DFT results

| Crystal | Symmetry | System | Method | Remark | Result |
|---|---|---|---|---|---|
| Mo(PhMe) adsorbed on Mo(110) | - | - | RPBE//rev-vdW-DF2 | the same calculation in rev-vdW-DF2 missed its lab check | E_f [reference phases: Mo(s), CH4(g), H2(g)] 8.09 eV |
| isolated system of one neutral iron atom and one neutral mercury atom | - | lowest electronic state found, unrestricted calculation | scalar-relativistic Hartree-Fock | unlike r2SCAN's | number of excess majority-spin electrons at a distance of 1.4 Å 6; number of excess majority-spin electrons at a distance of 1.5 Å 6; number of excess majority-spin electrons at a distance of 1.6 Å 6; number of excess majority-spin electrons at a distance of 1.8 Å 6; number of excess majority-spin electrons at a distance of 2 Å 6 |
| ScCp2Cl adsorbed on Sc/Si-terminated ScSi(010) (axes c < a < b) | - | - | rev-vdW-DF2 | this method missed its lab check | adsorbate binding energy (negative = attractive) -2.46 eV; ΔEf [Sc(s), CH4(g), HCl(g), H2(g) reference] 5.19 eV |
| OH-terminated amorphous Al2O3 (7.2 OH nm⁻²) | - | reaction [C5H7O2]* + Mo(MeCp)(CO)2(NO) → [C5H7O2]Mo(MeCp)(CO)(NO)* + CO (Mo(MeCp)(CO)2(NO) = dicarbonyl(methylcyclopentadienyl)(nitrosyl)molybdenum) at a full inhibitor layer of acetylacetone (enol) (bound by Hacac + OH* → C5H7O2* + H2O; 3.6 per nm²), less one molecule per cell,, 1.11 nm² surface unit cell, gas-phase pressure of 10 Pa | transition-state theory on optB88-vdW//r2SCAN+rVV10 | not checked against measurements; an unconfirmed saddle; one patch of a glass that a learned potential made; the slab has a lower form; with estimated vibrations | log10 of the site-normalised net rate (s⁻¹) at 150 °C, parallel reactions not considered -22.8; log10 of the site-normalised net rate (s⁻¹) at 250 °C, parallel reactions not considered -19.0; log10 of the site-normalised net rate (s⁻¹) at 350 °C, parallel reactions not considered -16.4 |
| Al2 Cu1 | I4/mcm, #140 | free-standing 1.13 nm thick (110) film, atomic layers: 11, termination: Al on Cu (both surfaces), as-cut outer layer spacing: 0.77 Å | r²SCAN | - | density of states at the Fermi level 0.332 states/(eV atom) |
| near-interface O vacancy in SiO2/Si3N4 | - | 1.4 Å deep in the a-SiO2 layer measured from interface 2, bonded to 2 Si | HSE | one site in one model; a metastable level; the defect moves or rebonds away from this site; this method missed its lab check; includes rebonding | vertical CTL (+1 → 0) referenced to the VBM of a-Si3N4 3.71 eV; structural relaxation energy after vertical charging, q = +1 to q = 0 3.62 eV; configuration coordinate displacement ΔQ for the +1/0 transition 13.8 amu^½ Å |
| monoclinic HfO2 | P21/c | interstitial N next to interstitial N, charge -1, spin 1/2, about Ci symmetry, nucleus: Hf with 7 O at 2.09 to 2.35 Å and 2 N at 2.12 to 2.82 Å, 2.12 Å from the atom with the most spin, mean of 2 alike | r2SCAN on HSE06 geometries | - | spin density integrated over the atom's Voronoi cell 0.072 electrons |
| rutile TiO2 | P42/mnm | interstitial C, with the pure elements as reservoirs | rev-vdW-DF2 with HSE06 band edges | a lower state may be missing; not checked against measurements | formation energy with the Fermi level at midgap -0.81 eV; energetically most favorable charge state, Fermi level halfway between VBM and CBM 4 e |
| aqueous oxidation of the Si-H bond of SiH(SiH3)2-H (a cluster model of silicon) by H2O2 with HCl | - | +3 explicit H2O, [preassociated etchant] = 1 M, one-step oxidation | ωB97M-V/C-PCM//B3LYP-D4 | this method missed its lab check | ΔGRC relative to isolated reactants (T = 25 °C) 36.6 kJ/mol; G_rel of the product complex (25 °C, reference: infinitely separated reactants) -394.5 kJ/mol |
| gaseous TaCl2(OMe) | - | name: dichloro(methoxo)tantalum | PBE0-D3(BJ)//ωB97X-D3(BJ) | - | singlet–triplet splitting ΔEST (triplet minus singlet, no ZPE) 0.02 eV |
| vacant O site near the boundary between non-crystalline SiO2 and non-crystalline InGaZnO4 (model 2) | - | 6.4 Å into the amorphous InGaZnO4 from interface 2, total charge 0, reaction: the O vacancy + H2 → 2 H on its cations | RPBE | one path at one site in one model; not checked against measurements | reverse energy barrier 1.08 eV |
| gaseous HfF3(NH2) | - | name: amidotrifluorohafnium | ωB97M-V without VV10//ωB97X-D3(BJ) | not checked against measurements | static electronic polarizability (αxx + αyy + αzz)/3 6.69 Å3 |
| Si substituting for Sc at the coincidence interface of Al3Sc(111) with two sheets of graphene | - | most stable site, one solute atom per 0.87 nm², matched at 3:16 surface cells, rotated by 30°, graphene strained by 1.8% and 1.8% | r2SCAN+rVV10 | an idealized interface, with no sites tried inside the graphene | closest Si-Al separation at the solute atom 2.34 Å; closest Si-C separation at the solute atom 3.04 Å; closest Si-Sc separation at the solute atom 3.12 Å; Voronoi volume of the Si solute 19.2 Å3 |
| fragmentation of adsorbed C2H5 into CH3 and CH2 adspecies on Al-terminated Al3Ta(110) | - | - | optB88-vdW//rev-vdW-DF2 | not checked against measurements | reaction energy E_rxn, non-interacting separate adsorbates 0.12 eV |
| single Ge-for-Si substitution 4.9 Å under the mixed Ni–Si termination of NiSi(111) | - | b < a < c setting | r2SCAN+rVV10 on rescaled rev-vdW-DF2 geometries | the same calculation in rev-vdW-DF2 missed its lab check on pure metals | substitutional energy of Ge at the Si site (μ_Ge and μ_Si from the pure solids) 0.47 eV |
| H-terminated Si(111) (one H per surface Si atom) | - | etch step (*Si)3SiH + CF3(g) → (*Si)3Si• + CHF3(g) (CF3• taking H), cell area 1.15 nm² | HSE06-D3(BJ)//r2SCAN+rVV10 with a CCSD(T) cluster correction | not checked against measurements | adsorption energy E_ads before reaction (negative = exothermic) -0.14 eV; ΔE (separated reactants → separated products) -1.29 eV; energy of reaction from infinitely separated reactants to surface-bound products prior to desorption -1.43 eV; desorption energy E_des of the volatile product 0.13 eV |
| intermediate state in Si-Ge bond cleavage by H3PO4(aq) in SiGe modeled as the cluster SiH2(GeH3)-GeH3 | - | 3 further explicit waters, etchant at 1 mol/L, direct path with no adduct; at this point: with the bond broken and a new group on the center | ωB97M-V/SMD//B3LYP-D4 | - | partial charge on the central Si from IAO population analysis 0.87 e; IAO partial charge of the leaving germanium atom -0.28 e; WBI of the newly formed Si–O bond 0.65 |
| hydroxylated m-ZrO2(-111) (4.5 bridging OH nm⁻²) | - | reaction O-H* + Zr(NMe2)4 → O-Zr(NMe2)3* + HNMe2 (first ligand exchange), 1.33 nm² supercell | r2SCAN+rVV10 | - | Bader charge on the reacting H atom in the transition state 0.56 e; Bader charge on the reacting Zr atom in the transition state 2.54 e; Bader charge on the reacting N atom in the transition state -1.20 e |
| wurtzite Ga0.75Sc0.25N with La on 8.33% of the cation sites | - | stress-free, one quasi-random Ga32Sc12La4N48 cell | r2SCAN+rVV10 | - | ECN(Ga) 4.0; mean bond length at Ga sites 1.965 Å; ECN(La) 4.0; mean bond length at La sites 2.333 Å; ECN(Sc) 4.0; mean bond length at Sc sites 2.091 Å |
| N vacancy in a sandwich of amorphous HfO2 between TiN(001) electrodes | - | 4.2 Å deep in the electrode from interface 1, site with 6 Ti nearest neighbours, areal density 8.6×10¹³ cm⁻² | LAK | one site in one model; not checked against measurements | defect formation energy, EF set by the metal electrode, μ from the total energy of the N2 molecule 2.79 eV |
| gaseous H2Se | - | name: hydrogen selenide | r2SCAN-D4//ωB97X-D3(BJ) | not checked against measurements | adiabatic IE 9.74 eV |
| Al | Fm-3m, #225 | vacancy-mediated Ag diffusion on the Al sublattice, path: the lowest for long-range travel | GGA-PBEsol | this method missed its lab check | ΔVm (> 0 if the migration barrier rises under compression) 3.4 Å3; minimum ∂Em/∂ε_biax over orientations, (111) plane, tensile strain positive -26 meV/%; highest slope of migration energy vs. tensile biaxial strain in the (111) plane among hop orientations -8 meV/%; minimum strain derivative of the migration barrier over orientations, uniaxial stress along [100] (tensile strain positive) -44 meV/%; max. dE_m/dε over orientations (uniaxial stress ∥ [100], tensile ε > 0) 14 meV/% |
| InGaZnO4 | P2/m | interstitial H next to interstitial O, with its cations ordered, net spin 1 μB at charge +2 and 0 μB at charge +1, in a metastable form at charge +1 | DD-r2SCAN | the pair isn't bound at some charges; such values missed their lab check | ΔE_rel at q = +1, initial geometry q = +2 1.64 eV |
| quartz (SiO2) | P3221, #154 | vanadium substituting for Si, lowest-energy configuration for each charge state | HSE | not checked against measurements | change in charged-state formation energy at EF = VBM, q = +1, hydrostatic ΔV/V = -1.5% 15 meV; change in charged-state formation energy at EF = VBM, q = +1, hydrostatic ΔV/V = +1.5% -12 meV; strain-induced shift in formation energy under -2% in-plane biaxial strain on (001), q = +1, EF = E_VBM 24 meV; strain-induced shift in formation energy under +2% in-plane biaxial strain on (001), q = +1, EF = E_VBM -6 meV; E_form(ε = -1%) − E_form(ε = 0), uniaxial σ ∥ [100], q = +1, EF = EV, lowest-energy orientation -3 meV; E_form(ε = +1%) − E_form(ε = 0), uniaxial σ ∥ [100], q = +1, EF = EV, lowest-energy orientation 2 meV |
| homogeneous gas reaction in which TaI5 and Al(CH3)2Cl swap ligands to yield TaClI4 and Al(CH3)2I | - | - | collision-limit rate theory on r2SCAN-D4//ωB97X-D3(BJ) | not checked against measurements; no saddle was found, and the real rate may be far lower | base-10 logarithm of an upper limit to the limiting high-pressure rate constant k∞ in cm³ molecule⁻¹ s⁻¹ at 100 °C -9.6; base-10 logarithm of an upper limit to the limiting high-pressure rate constant k∞ in cm³ molecule⁻¹ s⁻¹ at 200 °C -9.6; base-10 logarithm of an upper limit to the limiting high-pressure rate constant k∞ in cm³ molecule⁻¹ s⁻¹ at 300 °C -9.6; base-10 logarithm of an upper limit to the limiting high-pressure rate constant k∞ in cm³ molecule⁻¹ s⁻¹ at 400 °C -9.5 |
| surface reaction Mo(NH)(PF3)3(ads) → MoN(PF3)3(ads) + H(ads) on the Mo/N-terminated (001) plane of β-Mo2N | - | - | harmonic transition-state theory on RPBE//rev-vdW-DF2 | the program warned about an electronic state | log10 of the backward rate constant in site⁻¹ s⁻¹ at 300 °C and unit coverages 6.8 |
| gas-phase dissociative ionization e⁻ + SnF4(NMe3) → SnF4⁺ + NMe3 + 2 e⁻ | - | - | PBE0-D3(BJ)//ωB97X-D3(BJ) | not checked against measurements | minimum energy thermochemically required for the reaction at 0 K 15.25 eV |
| H-elimination step cyclo[CCH(O)CHCHCH]* → cyclo[CCCH(O)CHCH]* + H* on an Ru(10-15) slab | - | - | harmonic transition-state theory on RPBE//rev-vdW-DF2 | - | log10 of the forward rate constant in s⁻¹ at 200 °C 9.5; log10 of the forward rate constant in s⁻¹ at 300 °C 10.2; log10 of the forward rate constant in s⁻¹ at 400 °C 10.7; log10 of the backward rate constant in site⁻¹ s⁻¹ at 300 °C and unit coverages 7.0 |
| the gas-phase ion-pair formation e⁻ + Si(O)H(OH) → SiO(OH)⁺ + H⁻ + e⁻ | - | - | B2GP-PLYP-D3(BJ)//ωB97X-D3(BJ) | not checked against measurements | minimum energy thermochemically required for the reaction at 0 K 12.25 eV |
| isolated system of one neutral potassium atom and one neutral arsenic atom | - | projectile: As, target: K at rest, energy: lab frame, scattering: classical, potential: repulsive part, state: lowest found | scalar-relativistic r2SCAN | not checked against measurements | nuclear stopping cross section at 292 eV 511 eV Å²; nuclear stopping cross section at 875 eV 897 eV Å²; nuclear stopping cross section at 2916 eV 1450 eV Å²; nuclear stopping cross section at 8749 eV 2140 eV Å² |
| w-InN with a 180° domain wall on (21-30) | - | IDB* with kinks 2.5 u.c. apart, migration step = shift of the existing kinks, +2% biaxial strain ⊥ c | LDA on r2SCAN+rVV10 geometries | not checked against measurements; one structure has almost no gap | wall energy 226.9 mJ/m²; areal energy barrier for rigid domain-wall motion by one step 110.9 mJ/m² |
| substitutional defect As_Se in an unsupported 1T-PtSe2 sheet one monolayer thick | - | - | dielectric-dependent range-separated hybrid r2SCAN | - | highest thermodynamically stable charge state 1 e; most negative thermodynamically stable charge -1 e |